{"compound": "TiWRu6Al4", "space_group": "Pmmm", "method": "PBEsol", "formation energy [eV/atom]": -0.60}
{"compound": "Pt3Cu4(001) surface", "space_group": "I4/mmm", "system": "12.1 Å thin film", "method": "HSE06", "density of states within about 0.2 eV of the Fermi level [states/eV per atom]": 0.342}
{"compound": "TiFe7", "space_group": "Im-3m", "method": "r2SCAN+rVV10", "remark": "doubtful", "density of states within about 0.4 eV of the Fermi level [states/eV per atom]": 0.727, "spin polarisation near the Fermi level [%]": -52.14, "largest spin moment on one atom [μB]": 2.654}
{"compound": "Ta5Ru6Ni(001) surface", "space_group": "Immm", "system": "12.8 Å thin film", "method": "HSE06", "remark": "doubtful: it includes the strain energy of another functional's geometry", "surface energy [J/m2]": 2.87}